Simulation summary

amorphous InZnO_x (In/Zn = 5/1), O atom (bonded to 4 In; 3.08 Å from the defect) at an O vacancy holding two H (charge +2; as one H on metal and a hydroxyl; the missing O was bonded to 2 In and 1 Zn; nearest metals Zn at 1.9 Å, In at 2.3 Å, In at 2.5 Å, Zn at 2.7 Å and In at 3.4 Å) / DFT-r2SCAN (remark: such values missed their lab check; a learned potential made the glass) / oxygen-17 quadrupolar coupling C_Q 2.35 MHz / η (EFG) 0.78
Nb1 Si2 [P6₂22], substrate-free layer, 1.13 nm thick, parallel to the (101̄1) plane, [112̄3̄] transport at 300 K, 29-atomic-layer slab with two Si-terminated surfaces, each cleaved 0.67 Å above the underlying Si layer / PBEsol on rescaled r²SCAN geometries (remark: not checked against measurements; partly reconstructed from the ideal cut) / ballistic conductance divided by width (Gb/W) 3.67 G₀/nm / area-specific ballistic conductance G_bal/A 0.252 ×10¹⁵ S/m² / conductance per unit cross section relative to bulk in the ballistic limit 0.668 / conductivity ratio σ/σ_bulk assuming equal, constant relaxation times 0.322
electron-impact fragmentation of MoFCl₅ gas into the cation MoFCl₄⁺ and the atomic anion Cl⁻ / CCSD(T)//ωB97X-D3(BJ) (remark: not checked against measurements; some of this molecule's thresholds have a large triples correction) / thermodynamic energy threshold E_thr at 0 K 7.08 eV
amorphous mixed oxide of indium, gallium and zinc in the atomic proportions 3:1:1, O atom (neighbours Zn at 2.06 Å (which has 4 O), In at 2.14 Å (6 O), In at 2.20 Å (5 O), In at 2.22 Å (5 O); 2.68 Å from the defect) at an O vacancy (charge +2; the missing O was bonded to 2 In and 2 Zn; nearest metals Zn at 2.2 Å, In at 2.5 Å, Zn at 2.6 Å, In at 2.7 Å and Zn at 3.6 Å) / DFT-r2SCAN (remark: not checked against measurements; a learned potential made the glass; without the cell's charged background, about 0.2 eV higher per unit of positive charge; with the core hole its sign may differ) / initial-state contribution to the O 1s binding energy shift from the average over O atoms in the defect-free film 0.68 eV / O 1s BE shift (initial state only, same atom, defective minus pristine) 0.60 eV
monoclinic Ga₂O₃, vacant gallium site paired with sulfur on the oxygen site, 4 O around the Ga site (mean 1.84 Å) and 3 Ga around the O site (mean 1.91 Å), M = 0 μ_B for charge -1, 1 μ_B for charge -2, charge -1 in its metastable form / HISS (remark: the same atoms are lower as another defect; a lower electronic state was found; one charge is never the lowest (negative U); one vibration describes it poorly; such barriers missed their lab check, and real ones can be far lower) / Eb,n (classical, CC diagram, q = -1 before capture) 0.29 eV
Si-I, rhodium interstitial, charge +1, spin 1, about Td symmetry, nucleus: Si with 4 Si at 2.36 to 2.40 Å and 1 Rh at 2.75 Å, 2.75 Å from the atom with the most spin, mean of 6 alike / DFT-HSE06 / Voronoi spin population of the atom 0.024 electrons / local s-channel spin population (PAW-sphere projection) 0.001 electrons / p-projected spin magnetization within the atom's PAW sphere 0.004 electrons / d-projected spin magnetization within the atom's PAW sphere 0.005 electrons
zinc-blende GaP, oxygen on the phosphorus site paired with nitrogen on the phosphorus site, defect charge of +1 / DFT-r2SCAN (remark: such values missed their lab check, which had only other elements; one k-point can split like atoms by about 0.3 eV) / initial-state Ga 2p core-level shift ΔEB with respect to the perfect crystal for the atom at 1.7 Å from the defect centre 1.37 eV / initial-state Ga 2p core-level binding-energy shift relative to the perfect crystal, averaged over 2 atoms 2.8 Å from the defect center 0.80 eV / initial-state Ga 2p core-level binding-energy shift relative to the perfect crystal, averaged over 2 atoms 2.9 Å from the defect center 0.73 eV / initial-state P 2p core-level shift ΔEB with respect to the perfect crystal for the atom at 3.0 Å from the defect centre 0.34 eV / initial-state P 2p core-level shift ΔEB with respect to the perfect crystal for the atom at 3.1 Å from the defect centre 0.34 eV / initial-state P 2p core-level shift ΔEB with respect to the perfect crystal for the atom at 3.4 Å from the defect centre 0.50 eV
amorphous mixed oxide of indium, gallium and zinc in the atomic proportions 1:4:1, Zn atom (bonded to 5 O; to 4 O without the defect; 2.83 Å from the defect) at interstitial H (charge +1; as a hydroxyl; nearest metals Ga at 2.4 Å, Ga at 2.6 Å, In at 2.6 Å, Zn at 2.8 Å and In at 3.3 Å) / LAK on r²SCAN geometries (remark: such values missed their lab check; a learned potential made the glass; includes a lasting rearrangement of the glass) / electric quadrupole interaction constant C_Q(⁶⁷Zn) -25.1 MHz
monoclinic ZrO2 [P21/c], Cl on O's site next to N on O's site, charge +1, spin 1/2, on the O site with 3 Zr at a mean 2.09 Å and the O site with 3 Zr at a mean 2.09 Å, about C1 symmetry, nucleus: Zr with 6 O at 2.06 to 2.30 Å and 1 N at 2.16 Å, 2.16 Å from the atom with the most spin / PBEsol on HSE06 geometries (remark: this charge is never the stable one; the isotropic part is numerically unsure by about 3 MHz; the isotropic part lacks core polarization) / ⁹¹Zr isotropic hyperfine coupling constant 10.2 MHz
[Au(C₂H₆NO)(H₂O)₂]²⁺ complex in water, square planar, singlet, ligand bound by 1 alcohol O and 1 amine N; ligand, in any protonation state: ethanolamine / ωB97M-V/SMD//B3LYP-D4 with 12 explicit outer waters / total IAO charge on the outer water molecules 0.55 e
aqueous oxidation of the Si-P bond of SiH2(OH)-PH2 (a cluster model of phosphorus-doped silicon) by peracetic acid with HF, extra explicit H2O: 3, etchant: 1 M and preassociated, oxidation: multistep / PBE0-D3(BJ)/SMD//B3LYP-D4 (remark: this method missed its lab check; a lower path may exist) / Δ‡G at 25 °C (greatest increase from the reactants or any preceding local minimum) 75.3 kJ/mol / log10 of the Eyring rate constant per bond (s⁻¹) at 25 °C and 1 M preassociated etchant -0.4
alpha-Al₂O₃ [R3̄c], zinc on the aluminum site paired with carbon on the aluminum site, charge -1, spin 1/2, about C1 symmetry, nucleus: C with 3 O at 1.36 to 1.40 Å, part of the defect and with the most spin / DFT-HSE06 / ¹³C hyperfine tensor eigenvalue with the smallest absolute value 300 MHz / intermediate-magnitude principal value of the ¹³C hyperfine tensor 300 MHz / ¹³C hyperfine tensor eigenvalue with the largest absolute value 539 MHz / core-polarization contribution to the ¹³C isotropic hyperfine coupling constant -87.4 MHz